Calculated properties

At the r2SCAN level, AgScGe (space group No. 189) shows a field gradient Vzz (Sc) of 0.95 ×10²¹ V/m², a field gradient's asymmetry (Sc) of 0.60, a quadrupole coupling size (Sc) of 5.04 MHz, a highest NQR line (Sc) of 1.04 MHz, a field gradient Vzz (Ag) of -1.69 ×10²¹ V/m² and a field gradient's asymmetry (Ag) of 0.09. At the HSE06 level, C8H12ClN3O (space group No. 2) shows a theoretical least direct gap of 4.73 eV and a theoretical band gap with spin-orbit coupling of 4.65 eV. At the r2SCAN level, Hf3ZrSb2P2 (space group P3m1) shows an elastic constant (C11) of 192 GPa, an elastic constant (C12) of 79.1 GPa, an elastic constant (C13) of 96.2 GPa, an elastic constant (C33) of 217 GPa, an elastic constant (C44) of 118 GPa and an elastic constant (C14) of 0.6 GPa. At the r2SCAN level, SnRu4Hf3 (space group No. 47) shows a colour CIELAB (L*) of 75, a colour CIELAB (a*) of 0.00, a colour CIELAB (b*) of 1 and a colour CIELAB (C*) of 1. According to r2SCAN, AlRh2Sc (space group No. 225) has a bulk modulus of 180 GPa. According to r2SCAN, Dy4B6O15 (space group No. 15) has an electron mass (along a) of 0.82 m_e and an electron mass (along b) of 1.9 m_e. According to r²SCAN+rVV10, HfBa3S5 (space group No. 140) has a theoretical least direct gap of 1.88 eV and a theoretical band gap with spin-orbit coupling of 1.88 eV. At the r²SCAN+rVV10 shifted to the HSE06 gap level, C8H7NO3 (space group No. 7) shows an onset of direct absorption at 1 per μm of 4.05 eV, a theoretical onset above band gap of 0.00 eV, an onset of direct absorption at 10 per μm of 4.06 eV, a direct absorption at 589 nm of 0.00 per μm and an efficiency of an ideal solar cell 0.5 μm thick by direct absorption of 0.0 %.